Simulation summary

compound & space group & functional & D$_{calc}$ [g/cm^3] & formation energy ΔE$_{cp}$ relative to the most competing phases [meV atom⁻¹] & E$_{coh}$ per atom [eV atom⁻¹] \\
\hline
CaZr(AsO$_4$)(PO$_4$) & I-4m2, #119 & r²SCAN & 4.28 & 2 & 5.79 \\